First-principles data

Crystal	Symmetry	Theory	Result
CdZn3Se4	P-43m	r²SCAN	B/G 2.47; longitudinal wave velocity 4.19 km s⁻¹; shear-wave speed c_s 2.15 km s⁻¹; average elastic wave velocity v_m 2.41 km s⁻¹; T_D 248 K; κ_ph,min 0.57 W m-1 K-1
discandium trisulfide	Fddd	r²SCAN	second-order elastic constant C44 37.1 GPa; second-order elastic constant C55 47.4 GPa; second-order elastic constant C66 39.8 GPa
Zr3SbSe8	R-3m	r²SCAN+rVV10	Zr–Se nearest-neighbor distance 2.70 Å; Sb–Se nearest-neighbor distance 2.74 Å
Nb5WMo6	Immm	r²SCAN	width of the energy range where the principal components of Re ε differ in sign 0.00 eV; average interband ε₂ between 800 and 2500 nm 32
BaMg3Pt	Pm-3m	r²SCAN	local magnetic moment on Ba 0.12 μB; local magnetic moment on Pt 0.07 μB
Sc8GeAs3Te4	R-3m	r²SCAN	K_0 77 GPa
Na3Ce2MnSe6	C2/m	r²SCAN+rVV10	maximum sphere-projected spin moment 4.48 μB
CsKCd2BiSb	P3m1	r²SCAN+rVV10	electric field gradient V_zz at Cs -4.73 ×10²¹ V/m²; Cs quadrupolar asymmetry parameter η_Q 0.00; abs(C_Q) for Cs 0.392 MHz; highest zero-field quadrupole resonance frequency of the Cs nuclei 0.084 MHz; electric field gradient V_zz at K -0.10 ×10²¹ V/m²; K quadrupolar asymmetry parameter η_Q 0.00
Cu2InBSe4	I-4	r²SCAN	shear modulus μ 32.3 GPa; elastic modulus (E) 84.8 GPa; lateral contraction ratio ν 0.31; mass per unit volume 5.73 g cm⁻³; hydrostatic bulk modulus 75.0 GPa; universal elastic anisotropy (A_U) 0.55
LiPdPSe4	I4/mcm	r²SCAN	effective mass of electrons 0.43 m₀
RbNa2VS4	I-42m	HSE06	calculated energy gap 2.41 eV
SrAg2GaF8	P2/m	r²SCAN	net spin moment 0.08 μB per atom